r2SCAN run on monoclinic hafnium(IV) oxide, C–La defect pair (C_O–La_Hf), at the O site with 3 Hf neighbors (average distance 2.08 Å), spin moment 1 μB in the +2 charge state and 2 μB in the +1 charge state, with the +2 charge state in a metastable structure (remark: it has rearranged away from the named sites; one charge is never the lowest (negative U); the host also self-traps holes; such barriers missed their lab check, and real ones can be far lower) finished: hole capture barrier from Marcus theory (initial charge state +1) = 0.01 eV